Computed values

Calculations on a substitutional lanthanum impurity at the uranium site (LaU) in UCoAs₂ (P4/nmm) (substituted fraction x = 1/8) with GGA-PBEsol yield a substitutional energy of -1.07 eV.

With r²SCAN, we obtain for Cd substituting for Mg in MgMn2Rh3 (P4/mmm) (1 in 4) a substitutional energy of 0.72 eV.

Calculations on Pt substituting for Ni in NbFeIrNi (Pmmm) (1 in 8) with GGA-PBEsol yield a substitutional energy of -0.40 eV.

With SevenNet-0 (machine-learned potential), we obtain for a substitutional titanium impurity at the germanium site (TiGe) in Hf₃Ge₂ (P4/mbm) (substituted fraction x = 1/12) a substitutional energy of 2.25 eV.

With MACE-MPA-0 (machine-learned potential), we obtain for a substitutional gallium impurity at the silicon site (GaSi) (next to 10 Ni) in CoNi₇Si₂Ge₂ (Pm) (substituted fraction x = 1/4) a substitutional energy of 0.59 eV.

With r²SCAN, we obtain for a substitutional phosphorus impurity at the boron site (PB) in Fe₇B₃ (P6₃mc) (substituted fraction x = 1/12) (remark: doubtful: it includes the strain energy of another functional's geometry) a substitutional energy of -0.06 eV.

Calculations on a substitutional magnesium impurity at the iron site (MgFe) in FeF₃ (I4₁/amd) (substituted fraction x = 1/8) with r2SCAN+rVV10 yield a substitutional energy of -1.44 eV.

With HSE, we obtain for a substitutional molybdenum impurity at the tantalum site (MoTa) in Tl₃TaS₄ (I4̄3m) (substituted fraction x = 1/4) (remark: doubtful: it includes the strain energy of another functional's geometry) a substitutional energy of 2.46 eV.

With HSE, we obtain for a substitutional tin impurity at the iron site (SnFe) in Fe₂Al₃Si (Fd3̄m) (substituted fraction x = 1/8) a substitutional energy of 2.66 eV.

Calculations on Zr substituting for Ta (site 1 of 3) in Ta3Nb2C2N3 (P3m1) (1 in 12) with HSE yield a substitutional energy of 0.50 eV.

Calculations on a substitutional gallium impurity at the copper site (GaCu) in hexagonal β-CuCNS (substituted fraction x = 1/8) with GGA-PBEsol yield a substitutional energy of 0.94 eV.

Calculations on Pb substituting for Ga (site 2 of 6) in Ga6AlSb7 (Cm) (1 in 18) with LDA (remark: doubtful: it includes the strain energy of another functional's geometry) yield a substitutional energy of 1.04 eV.

With HSE, we obtain for a substitutional titanium impurity at the tantalum site (TiTa) in TaW₇ (P4̄m2) (substituted fraction x = 1/4) (remark: doubtful: it includes the strain energy of another functional's geometry) a substitutional energy of 0.10 eV.

With r²SCAN, we obtain for a substitutional bismuth impurity at the antimony site (BiSb) in Y₂Sc₂CSb₂ (I4/mmm) (substituted fraction x = 1/10) a substitutional energy of 0.64 eV.

With SG4, we obtain for a substitutional bismuth impurity at the lead site (BiPb) (next to 5 S and 1 Se) in ordered PbS₀.₇₅Se₀.₂₅ (Cmmm) (substituted fraction x = 1/16) (remark: doubtful: it includes the strain energy of another functional's geometry) a substitutional energy of 0.69 eV.

With HSE, we obtain for a substitutional phosphorus impurity at the selenium site (PSe) (next to 4 Cu) in ordered Cu₂Te₀.₅Se₂.₅ (Pmmn) (substituted fraction x = 1/20) (remark: doubtful: it includes the strain energy of another functional's geometry) a substitutional energy of 0.88 eV.

With r²SCAN, we obtain for a substitutional cadmium impurity at the gallium site (CdGa) in NiGaF₆ (R3̄) (substituted fraction x = 1/4) (remark: doubtful) a substitutional energy of 3.54 eV.

With HSE, we obtain for a substitutional tin impurity at the antimony site (SnSb) in PdPtSb₂ (P3̄m1) (substituted fraction x = 1/18) a substitutional energy of -0.23 eV.

Calculations on a substitutional arsenic impurity at the polonium site (AsPo) in Hg₂PoTe (P4/mmm) (substituted fraction x = 1/8) with N12 (remark: doubtful: it includes the strain energy of another functional's geometry) yield a substitutional energy of 0.75 eV.

With PET-OMat-S (machine-learned potential), we obtain for a substitutional strontium impurity at the indium site (SrIn) in zinc blende InAs (F4̄3m) (substituted fraction x = 1/16) a substitutional energy of -0.15 eV.

Calculations on a substitutional silicon impurity at the antimony site (SiSb) in La₃SbO₃ (P1̄) (substituted fraction x = 1/4) with SevenNet-l3i5 (machine-learned potential) yield a substitutional energy of 1.90 eV.

With MACE-MPA-0 (machine-learned potential), we obtain for a substitutional molybdenum impurity at the niobium site (MoNb) (12-fold site) in Be₂Nb₃ (P4/mbm) (substituted fraction x = 1/18) a substitutional energy of -0.19 eV.

With r²SCAN, we obtain for a substitutional bismuth impurity at the niobium site (BiNb) in HfNbTe₄ (P3̄m1) (substituted fraction x = 1/4) (remark: doubtful: it includes the strain energy of another functional's geometry) a substitutional energy of 1.52 eV.

Calculations on a substitutional nickel impurity at the silicon site (NiSi) in ε-FeSi (P2₁3) (substituted fraction x = 1/16) with optPBE-vdW (remark: doubtful) yield a substitutional energy of 1.78 eV.

With HSE, we obtain for a substitutional rubidium impurity at the barium site (RbBa) in Ba₂Nb₅O₉ (P4/mmm) (substituted fraction x = 1/4) a substitutional energy of 1.83 eV.

Calculations on a substitutional potassium impurity at the lanthanum site (KLa) in La₂ScPd₄Sb₃ (C222) (substituted fraction x = 1/6) with GGA-PBEsol yield a substitutional energy of 2.18 eV.

Calculations on a substitutional manganese impurity at the scandium site (MnSc) in Sc₂CrPt₉ (P4/mmm) (substituted fraction x = 1/4) with PET-OMat-S (machine-learned potential) yield a substitutional energy of 2.81 eV.

Calculations on Pb substituting for Al (site 3 of 3) in Ag3InAl2Se6 (I-4) (1 in 4) with r²SCAN yield a substitutional energy of 2.21 eV.

Calculations on a substitutional lead impurity at the niobium site (PbNb) in BaNb₂O₆ (Pbam) (substituted fraction x = 1/8) with HSE (remark: doubtful: the run may have ended in a false, metastable or unconverged electronic or spin state) yield a substitutional energy of 10.21 eV.

With HSE, we obtain for a substitutional nickel impurity at the iridium site (NiIr) in Y₅Ir₃ (P6₃/mcm) (substituted fraction x = 1/12) a substitutional energy of 1.43 eV.

Calculations on a substitutional phosphorus impurity at the sulfur site (PS) (next to 1 Cu and 3 Sc) in YSc₄CuS₈ (R3m) (substituted fraction x = 1/16) with r²SCAN yield a substitutional energy of 2.83 eV.

Calculations on a substitutional iridium impurity at the chromium site (IrCr) in cubic Laves phase NbCr₂ (substituted fraction x = 1/16) with vdW-DF2 yield a substitutional energy of -0.78 eV.